{"formula": "wurtzite gallium nitride", "case": "complex formed by a phosphorus atom occupying a nitrogen lattice site and beryllium at an interstitial site (P(N)–Be(i)), charge +2, Cs symmetry, local vibrational mode: the 2nd highest of 6", "xc": "PBEsol at r²SCAN's lattice", "remark": "may lie within the host's longitudinal optical band", "wave number within the harmonic approximation [cm⁻¹]": 760}
{"formula": "zinc-blende ZnSe", "sg": "F-43m", "case": "complex formed by hydrogen at an interstitial site and hydrogen at an interstitial site (H(i)–H(i)), charge 0, D2d symmetry, local vibrational mode: the 3rd highest of 3, mainly a rattling of the whole H2 molecule", "xc": "r2SCAN", "wave number within the harmonic approximation [cm⁻¹]": 600, "ω_harm (64-site cell, 1 k-point) [cm⁻¹]": 607, "harmonic vibrational frequency of the doubly deuterated defect (both H → D) [cm⁻¹]": 428}
{"formula": "cubic indium phosphide", "sg": "F-43m", "case": "complex formed by a carbon atom occupying a phosphorus lattice site and a phosphorus vacancy defect (CP–VP), charge 0, C1 symmetry, local vibrational mode: the highest of 3, mainly a stretch of In-C", "xc": "PBEsol at r²SCAN's lattice", "ω_harm (64-site cell, 1 k-point) [cm⁻¹]": 561}
{"formula": "bare (0001)-oriented Ru", "case": "gain peak (mostly the C-O stretch of CO bonded to Ni) in the infrared difference spectrum (after less before, reacting groups only, field normal to the surface, 20 cm-1 line width) of the step Ni(CO)4 → Ni(CO)3* + CO*, 1.0 nm² cell", "xc": "r²SCAN+rVV10", "remark": "such values missed their lab check in r2SCAN+rVV10; the product may have lower forms", "wave number (harmonic) [cm⁻¹]": 2105}
{"formula": "bare Si(111)-2×2 with adatoms", "case": "band of the Si-B stretch of BH2 bonded to Si (one mode per cell) at the reacting site after the step BH3(g) → BH2* + H* (at an adatom and the nearest rest atom (bare Si and bare Si)), 1.5 nm² cell", "xc": "rev-vdW-DF2", "remark": "the product may have lower forms", "wave number (harmonic) [cm⁻¹]": 641}
{"formula": "(101) surface of α-cristobalite SiO2 with 4.9 Q³ silanols/nm²", "case": "band of the O-H stretch of OH bonded to Hf (the 3rd highest in wavenumber of 3 such; one mode per cell) at the reacting site after the step O-HfCl(OH)2* + H2O → O-Hf(OH)3* + HCl (earlier: HfCl4 binds at O-H and loses Cl as HCl, then H2O replaces the grafted group's Cl with OH, releasing HCl (twice)), 1.6 nm² cell", "xc": "r²SCAN+rVV10", "remark": "such values missed their lab check in r2SCAN+rVV10; the product may have lower forms", "wave number (harmonic) [cm⁻¹]": 3807, "Morse-corrected vibrational frequency [cm⁻¹]": 3623, "harmonic wavenumber ν̃ of the deuterated analogue (D instead of H) [cm⁻¹]": 2771}
{"formula": "(0001) surface of β-Si3N4 bearing 6.0 NH2 and 6.0 NH per square nanometer", "case": "band of the symmetric Si-N stretch of N bonded to Hf and two Si (mixed with the Si-N stretch of NH bonded to Hf and Si; one mode per cell) at the reacting site after the step N-H* + N-Hf(NH2)3* → (N)2Hf(NH2)2* + NH3 (earlier: HfCl4 binds at N-H and loses Cl as HCl, then NH3 replaces the grafted group's Cl with NH2, releasing HCl (three times)), 1.5 nm² cell", "xc": "rev-vdW-DF2", "remark": "such values missed their lab check in r2SCAN+rVV10; the product may have lower forms", "wave number (harmonic) [cm⁻¹]": 803}
{"formula": "hydroxylated α-Al2O3(0001) slab bearing 15.3 bridging OH per square nanometer of surface", "case": "band of the rock of CH3 bonded to Si (mixed with the antisymmetric Si-C stretch of CH3 bonded to Si; the 3rd highest in wavenumber of 3 such; 2 modes per cell) at the reacting site before the step O-SiMe3* + AlMe3 → O-AlMe2* + SiMe4 (earlier: SiMe3(NMe2) binds at O-H and loses NMe2 as HNMe2), 1.4 nm² cell", "xc": "rev-vdW-DF2", "remark": "such values missed their lab check in r2SCAN+rVV10", "harmonic freq. (intensity-weighted avg.) [cm⁻¹]": 647}
{"formula": "hydroxylated m-HfO2(-111) with 2.3 terminal and 2.3 bridging OH groups per nm²", "case": "band of the O-H stretch of hydrogen-bonded OH bonded to two Hf (the highest in wavenumber of 3 such; one mode per cell) at the reacting site after the step O-H* + TiCl4 → O-TiCl3* + HCl, 1.3 nm² cell", "xc": "PBEsol", "remark": "such values missed their lab check in r2SCAN+rVV10; the product may have lower forms", "wave number (harmonic) [cm⁻¹]": 3346}
{"formula": "amorphous InGaZnO4 with 6.9 OH/nm²", "case": "band of the bend of OH bonded to two Zn (mixed with the bend of OH bonded to Ga; the higher in wavenumber of 2 such; one mode per cell) at the reacting site before the step O-H* + O-SiH2(NHtBu)* → (O)2SiH2* + tBuNH2 (earlier: SiH2(NHtBu)2 binds at O-H and loses NHtBu as tBuNH2), 1.2 nm² cell", "xc": "PBEsol", "remark": "such values missed their lab check in r2SCAN+rVV10; one small patch, and a learned potential made the glass", "wave number (harmonic) [cm⁻¹]": 916}
{"formula": "pristine β-Ga2O3(010)", "case": "band of the antisymmetric N-C stretch of CH3 bonded to N (mixed with the skeletal bend at Ga bonded to N and three O; one mode per cell) at the reacting site after the step SiMe3(NMe2) → SiMe3* + NMe2*, 1.4 nm² cell", "xc": "r²SCAN+rVV10", "remark": "such values missed their lab check in r2SCAN+rVV10; the product may have lower forms", "wave number (harmonic) [cm⁻¹]": 1032}
{"formula": "cubic yttrium oxide", "case": "complex formed by a nitrogen atom occupying an oxygen lattice site and an yttrium vacancy defect (NO–VY), charge +2, C1 symmetry, local vibrational mode: the 3rd highest of 3", "xc": "HSE06 at r²SCAN's lattice", "remark": "its lab check passed, but had no case like this", "wave number within the harmonic approximation [cm⁻¹]": 831}
{"formula": "4H-SiC", "sg": "P63mc", "case": "Ga on Si's site next to Mg on Si's site, 4H polytype, charge -1, Cs symmetry, local vibrational mode: the 2nd highest of 3, mostly of atoms other than the defect's Mg, in a phonon gap", "xc": "HSE06 at r²SCAN's lattice", "remark": "its lab check passed, but had no case like this; the ground state's spin is unsure", "wave number within the harmonic approximation [cm⁻¹]": 690}
{"formula": "zinc-blende CdTe", "sg": "F-43m", "case": "P on Te's site next to a vacancy of Te, charge +1, Cs symmetry, local vibrational mode: the 3rd highest of 4 found about its light atoms, mainly a stretch of Cd-P", "xc": "HSE06 at r²SCAN's lattice", "ω_harm (64-site cell, 1 k-point) [cm⁻¹]": 281}
{"formula": "Ge(100)-(2×1), with one H on each dimer atom", "case": "band of the bend of GeH bonded to three Ge (2 modes per cell) at the reacting site before the step Ge-H* + Hf(NEtMe)4 → Ge-NEtMe* + HfH(NEtMe)3, 1.3 nm² cell", "xc": "r²SCAN+rVV10", "harmonic freq. (intensity-weighted avg.) [cm⁻¹]": 555, "harmonic wavenumber ν̃ of the deuterated analogue (D instead of H) [cm⁻¹]": 396}
{"formula": "bare monoclinic ZrO2 (-111) slab", "case": "band of the skeletal bend at N bonded to two C and two Zr (mixed with the rock of CH3 bonded to N; the higher in wavenumber of 2 such; one mode per cell) at the reacting site after the step SiMe3(NMe2) → SiMe3* + NMe2*, 1.3 nm² cell", "xc": "PBEsol", "remark": "such values missed their lab check in r2SCAN+rVV10; the product may have lower forms", "wave number (harmonic) [cm⁻¹]": 516}
{"formula": "bare (110)-oriented Mo", "case": "band of the umbrella of CH3 bonded to C (mixed with the antisymmetric deformation of CH3 bonded to C; the lower in wavenumber of 2 such; one mode per cell) at the reacting site before the step Et* → CH2=CH2* + H* (earlier: Et is adsorbed alone), 1.1 nm² cell", "xc": "PBEsol", "remark": "such values missed their lab check in r2SCAN+rVV10", "wave number (harmonic) [cm⁻¹]": 1359}